Calculated properties

According to r2SCAN meta-GGA, the (100) surface of Ag2S3 (space group Fdd2) (12.0 Å film) has a surface energy per unit area of 0.5 J/m^2. At the r2SCAN meta-GGA level, Mg_Sr in orthorhombic SZO (space group Pnma, No. 62) (1 in 8) shows a calculated largest gap near EF of 4.414 eV and a calculated E_gap (HOMO-LUMO) of 4.414 eV. At the DFT-LDA level, a 2D form of monoclinic MgSnAt4 (space group C2/m, No. 12) (1 layer) shows a calculated direct gap Eg,dir of 2.116 eV. According to DFT-LDA, monoclinic PdPtSi2S6 (space group Cm, No. 8) (remark: doubtful: it includes the strain energy of another functional's geometry) has an E_f of -0.6 eV per atom.